DFT results

compound, space group, method, result
Ba2SrBi2, Cmc21, r2SCAN+rVV10 shifted to the HSE06 gap, refractive index at 589 nm (along a) 3.62; refractive index at 589 nm (along b) 4.07; refractive index at 589 nm (along c) 4.20
Cs3TcN3, C2/m, r2SCAN+rVV10, field gradient Vzz (Tc) -8.50 ×10²¹ V/m²; field gradient's asymmetry (Tc) 0.68; quadrupole coupling size (Tc) 26.5 MHz; highest NQR line (Tc) 4.25 MHz
CsK3Ag2P2, Pm, HSE06, calculated least direct gap 1.74 eV; calculated band gap with spin-orbit coupling 1.73 eV
Sr2CuP2, C2/m, r2SCAN, mean Bader basin volume (Sr) 19.2 Å³; mean Bader basin volume (Cu) 17.3 Å³; mean Bader basin volume (P) 29.6 Å³
Rb2As2Se3S, P1, r2SCAN+rVV10, energy above hull 29 meV/atom; cohesive energy 3.07 eV/atom; density 3.81 g/cm³
Y6C3TeS2, C2/m, r2SCAN, wavelength (dip in reflectance) 400 nm; reflectance (dip in reflectance) 23 %
Ac2Ga2S, R-3m, r2SCAN+rVV10, absorption of a small sphere in water (400 to 700 nm) 17 μm²/μm³; absorption of a small sphere in water (700 to 1350 nm) 6.3 μm²/μm³
La2MgPd3Ge4, P-4m2, r2SCAN, quadrupole coupling size (Mg) 2.38 MHz; highest NQR line (Mg) 0.713 MHz